Simulation summary

We ran DFT-r2SCAN on a near-interface Si dangling bond with three C back-bonds at SiO₂ on both polar faces of 4H-SiC, in model 3 (0.6 Å into the 4H-SiC from interface 1, the Si face, (0001), of 4H-SiC against SiO2, total charge +1, reaction: Si-H + H on an anion → bare Si + H2) (remark: one path at one site in one model; the reactants have a lower arrangement; the same calculation in HSE06 missed its lab check) and found that its energy of the initial state relative to the neutral dangling bond alone, H2 in the gas and a hole at the valence edge of 4H-SiC is -1.47 eV.
When a Si dangling bond back-bonded to three C atoms near the Al₂O₃/4H-SiC(0001) interface (0.9 Å into the 4H-SiC from interface 1, the Si face, (0001), of 4H-SiC against Al2O3, total charge +1, reaction: Si-H + H on an anion → bare Si + H2) is calculated with DFT-HSE06 (remark: one path at one site in one model; the H2 is bound to the site; this method missed its lab check), the energy of the initial state relative to the neutral dangling bond alone, H2 in the gas and a hole at the valence edge of 4H-SiC is -2.75 eV.